Calculated properties

| Formula | Space group | Method | Mean Bader charge (K) [e] | Mean Bader charge (Mg) [e] | Mean Bader charge (Ti) [e] | Mean Bader charge (O) [e] |
|---|---|---|---|---|---|---|
| triclinic Ti<sub>7</sub>MgK<sub>3</sub>O<sub>16</sub> | P1 | r²SCAN+U | 0.88 | 1.76 | 2.30 | -1.28 |